First-principles data

Crystal  System  Method  Remark  Thermochemical reaction threshold ΔE(0 K) [eV]
gas-phase dissociative ionization e⁻ + AlH2Me → AlHMe + H⁺ + 2 e⁻  -  CCSD(T)//ωB97X-D3(BJ)  not checked against measurements  17.22
the gas-phase dissociative ionization e⁻ + SiHF3 → SiHF2⁺ + F + 2 e⁻  -  CCSD(T)//ωB97X-D3(BJ)  not checked against measurements  15.41
gas-phase dissociative electron attachment e⁻ + InMe(dmae) → In(dmae) + CH3⁻  dmae: 2-dimethylaminoethoxo  r2SCAN-D4//ωB97X-D3(BJ)  not checked against measurements  0.86
gas-phase dissociative electron attachment e⁻ + BCl2(OEt) → BCl2⁻ + OEt  -  CCSD(T)//ωB97X-D3(BJ)  not checked against measurements; a structure keeps a stray imaginary mode  4.44
gas-phase dissociative electron attachment e⁻ + AlMeCl → AlCl⁻ + CH3  -  CCSD(T)//ωB97X-D3(BJ)  not checked against measurements  1.27
gas-phase dissociative electron attachment e⁻ + InMe2Ph → InMe2 + Ph⁻  -  ωB97M-V//ωB97X-D3(BJ)  not checked against measurements  2.10
the gas-phase ion-pair formation e⁻ + PCl2(NEt2) → PCl2⁻ + NEt2⁺ (rearranged) + e⁻  -  PBE0-D3(BJ)//ωB97X-D3(BJ)  not checked against measurements  6.63
the gas-phase ion-pair formation e⁻ + SiPhF2 → SiF2⁻ + Ph⁺ + e⁻  -  r2SCAN-D4//ωB97X-D3(BJ)  not checked against measurements  10.06
dissociative (e,2e) reaction of gas-phase InH yielding In⁺ and atomic H  -  CCSD(T)//ωB97X-D3(BJ)  not checked against measurements  8.21
gas-phase dissociative ionization e⁻ + TeMe(vinyl) → Te(vinyl) + CH3⁺ + 2 e⁻  -  CCSD(T)//ωB97X-D3(BJ)  not checked against measurements  12.02
reaction NH$_{3}$(g) + e⁻ → NH$_{2}$⁻(g) + H(g)  -  CCSD(T)//ωB97X-D3(BJ)  not checked against measurements  3.81
reaction MoCl$_{3}$Br(g) + e⁻ → MoCl$_{2}$Br⁻(g) + Cl(g)  -  B2GP-PLYP-D3(BJ)//ωB97X-D3(BJ)  not checked against measurements  1.06